Simulation summary

With r2SCAN+rVV10, we obtain for the etch step (*Si)2SiF2 + HF(g) + NH3(g) → (*Si)SiF3 + *SiH + NH3(g) (HF breaking the Si-Si back bond, with NH3 as the proton's relay; once the site has reacted with 1 HF) on H-terminated Si(100)-(2×1), one H per dimer atom (1.18 nm² supercell) (remark: not checked against measurements) a combined adsorption energy of the two reactant molecules before reaction (negative = exothermic) of -1.04 eV, an energy change of reaction, separated reactants to products after desorption of -1.29 eV, a reaction energy from the separated reactants to the adsorbed products, before desorption of -1.53 eV and an E$_{des}$ of the gaseous product of 0.24 eV.